Simulation summary

At the r2SCAN+rVV10 level, monoclinic AsF$_{4}$Na (P2$_{1}$/c) shows an effective hole mass for density of states calculations of 4.3 m_0, an effective valence band density of states (300 K) of 2.3e+20 per cm³ and an energy separation between the two highest valence bands of 0.00 eV.
According to r2SCAN+rVV10, orthorhombic F$_{4}$OTeTl$_{2}$ (Cmcm) has an effective hole mass for density of states calculations of 2.9 m_0, an effective valence band density of states (300 K) of 1.2e+20 per cm³ and an energy separation between the two highest valence bands of 0.18 eV.
At the r2SCAN+rVV10 level, CsPCl4 (C2/m) shows an effective hole mass for density of states calculations of 6.5 m_0, an effective valence band density of states (300 K) of 4.1e+20 per cm³ and an energy separation between the two highest valence bands of 0.01 eV.
At the r2SCAN+rVV10 level, triclinic C$_{12}$H$_{9}$Ag$_{3}$As$_{2}$N$_{2}$O$_{12}$ (P$\bar{1}$) shows an effective hole mass for density of states calculations of 6.6 m_0, an effective valence band density of states (300 K) of 4.2e+20 per cm³ and an energy separation between the two highest valence bands of 0.06 eV.